DFT results

| compound | case | theory | remark | quadrupole coupling constant C_Q of ¹¹⁵In [MHz] |
|---|---|---|---|---|
| amorphous InGaZnO4 (cooled at 270 K/ps) | In atom (bonded to 5 O and 1 H; to 6 O without the defect; 2.31 Å from the defect) at an O vacancy holding two H (charge 0; as two H on metals; the missing O was bonded to 2 In, 1 Ga and 1 Zn; nearest metals Ga at 1.8 Å, In at 2.2 Å, In at 2.3 Å, Zn at 2.3 Å and In at 3.6 Å) | LAK on r2SCAN geometries | such values missed their lab check, which had only other elements; a learned potential made the glass | 222 |